{"compound": "hafnium niobium carbide (HfNb2C2)", "space_group": "No. 166", "system": "(01-15) facet", "method": "DFT (r2SCAN)", "surface energy σ [J m⁻²]": 2.20}
{"compound": "ordered Sn0.25Ge0.5Si0.25 (112)", "space_group": "No. 122", "method": "r²SCAN+rVV10", "remark": "may be polar", "surface energy σ [J m⁻²]": 1.20}
{"compound": "calcium lanthanum palladium silicide (CaLaPd4Si4)", "space_group": "No. 123", "system": "(100) facet", "method": "DFT (r2SCAN)", "surface energy σ [J m⁻²]": 1.34}
{"compound": "ordered Bi2Te2.5Se0.5 (100)", "space_group": "No. 8", "method": "r²SCAN+rVV10", "surface energy σ [J m⁻²]": 0.16}
{"compound": "Zn12HfGe5O24 (21-3)", "space_group": "No. 1", "method": "DFT (r2SCAN)", "remark": "may be polar", "surface energy σ [J m⁻²]": 1.13}
{"compound": "niobium nickel silicide (Nb2NiSi2)", "space_group": "No. 12", "system": "(001) facet, spin-unpolarized", "method": "DFT (r2SCAN)", "surface energy σ [J m⁻²]": 2.39}
{"compound": "copper indium oxide (CuIn5O8)", "space_group": "No. 216", "system": "(100) facet", "method": "r²SCAN+rVV10", "surface energy σ [J m⁻²]": 0.88}
{"compound": "AuIn32As7P24 (111)", "space_group": "No. 35", "method": "r²SCAN+rVV10", "surface energy σ [J m⁻²]": 0.78}
{"compound": "Mo-Be compound MoBe12", "space_group": "No. 139", "system": "(101) facet", "method": "DFT (r2SCAN)", "surface energy σ [J m⁻²]": 2.36}
{"compound": "iron gallium silicide (Fe3GaSi2)", "space_group": "No. 164", "system": "(11-20) facet, spin-unpolarized", "method": "DFT (r2SCAN)", "surface energy σ [J m⁻²]": 2.09}
{"compound": "lutetium bismuth oxide (LuBi15O24)", "space_group": "No. 1", "system": "(12-1) facet", "method": "DFT (r2SCAN)", "surface energy σ [J m⁻²]": 0.27}
{"compound": "cerium nickel carbide (CeNiC2)", "space_group": "No. 38", "system": "(111) facet", "method": "DFT (r2SCAN)", "surface energy σ [J m⁻²]": 1.25}
{"compound": "scandium arsenide (Sc4As3)", "space_group": "No. 220", "system": "(411) facet", "method": "DFT (r2SCAN)", "surface energy σ [J m⁻²]": 1.17}
{"compound": "nickel manganese oxide (Ni2Mn3O8)", "space_group": "No. 31", "system": "(012) facet", "method": "r²SCAN+U+rVV10", "remark": "may be polar", "surface energy σ [J m⁻²]": 1.63}
{"compound": "iron iridium boride (Fe2IrB2)", "space_group": "No. 127", "system": "(211) facet", "method": "DFT (r2SCAN)", "surface energy σ [J m⁻²]": 2.21}
{"compound": "Pd-Pb-Bi compound Pd2PbBi", "space_group": "No. 8", "system": "(11-1) facet", "method": "DFT (r2SCAN)", "surface energy σ [J m⁻²]": 0.68}
{"compound": "Hf-Mn-Fe compound Hf3MnFe8", "space_group": "No. 156", "system": "(01-13) facet", "method": "DFT (r2SCAN)", "surface energy σ [J m⁻²]": 2.50}
{"compound": "hafnium tantalum silicide (Hf2TaSi2)", "space_group": "No. 127", "system": "(111) facet", "method": "DFT (r2SCAN)", "surface energy σ [J m⁻²]": 2.46}
{"compound": "LuBi(BO3)2 (01-12)", "space_group": "No. 148", "method": "DFT (r2SCAN)", "surface energy σ [J m⁻²]": 0.83}
{"compound": "ordered Ga0.875Al0.125NbO4 (20-1)", "space_group": "No. 8", "method": "DFT (r2SCAN)", "surface energy σ [J m⁻²]": 0.76}
{"compound": "hafnium zirconium nitride (Hf5ZrN5)", "space_group": "No. 12", "system": "(101) facet", "method": "DFT (r2SCAN)", "surface energy σ [J m⁻²]": 1.72}
{"compound": "manganese iron tin nitride (Mn6FeSnN2)", "space_group": "No. 225", "system": "(100) facet", "method": "DFT (r2SCAN)", "surface energy σ [J m⁻²]": 1.30}
{"compound": "silver palladium gallium oxide (Ag8PdGa7O16)", "space_group": "No. 12", "system": "(110) facet", "method": "DFT (r2SCAN)", "remark": "may be polar", "surface energy σ [J m⁻²]": 1.32}
{"compound": "Gd-Co-Ga compound Gd4Co3Ga16", "space_group": "No. 123", "system": "(110) facet", "method": "DFT (r2SCAN)", "surface energy σ [J m⁻²]": 1.31}
{"compound": "ordered GeTe0.75S0.25 (10-11)", "space_group": "No. 160", "method": "r²SCAN+rVV10", "surface energy σ [J m⁻²]": 0.31}
{"compound": "CuAl(SO4)2 (111)", "space_group": "No. 12", "method": "DFT (r2SCAN)", "surface energy σ [J m⁻²]": 0.46}
{"compound": "zirconium tantalum nitride (Zr4TaN4)", "space_group": "No. 87", "system": "(001) facet", "method": "DFT (r2SCAN)", "surface energy σ [J m⁻²]": 1.69}
{"compound": "La-Ni-Zn compound La3Ni3Zn", "space_group": "No. 63", "system": "(041) facet, spin-unpolarized", "method": "DFT (r2SCAN)", "surface energy σ [J m⁻²]": 0.95}
{"compound": "Co-Al compound CoAl5", "space_group": "No. 140", "system": "(001) facet, spin-unpolarized", "method": "DFT (r2SCAN)", "surface energy σ [J m⁻²]": 1.53}
{"compound": "zinc titanium tantalum oxide (ZnTiTa2O8)", "space_group": "No. 3", "system": "(111) facet", "method": "DFT (r2SCAN)", "surface energy σ [J m⁻²]": 1.22}
{"compound": "β-copper pyrovanadate (011)", "space_group": "No. 15", "method": "DFT (r2SCAN)", "surface energy σ [J m⁻²]": 0.55}
{"compound": "ThRu3C", "space_group": "Pm-3m", "system": "(211) surface", "method": "r²SCAN+rVV10", "surface energy σ [J m⁻²]": 2.69}